DFT results

## wurtzite CdS (space group #186), Si interstitial defect (Siᵢ)
r²SCAN+rVV10 results
Bader charge of the Si atom in charge state 0: 0.75 e